- triclinic LaNiCu2(1 1 0) surface [P-1], 12.1 Å film: HSEsol calculated Eg 0.00 eV
- orthorhombic KLiCu2Cl4(0 0 1) surface [I222], 16.0 Å film: GGA-PBEsol surface energy 0.10 J m⁻²